Calculated properties

With r2SCAN, we obtain for the hafnium nitride Hf5N2 (C2/c) a Wulff shape elongation of 1.1, a flatness of the equilibrium crystal shape of 1.02, a percentage of total facet area from the dominant form in the equilibrium morphology of 27 %, a mean surface energy of the equilibrium morphology of 2.132 J m-2, an energy of formation for a particle 5 nanometres in size of -0.880 eV per atom and a Wulff shape sphericity Ψ of 0.94.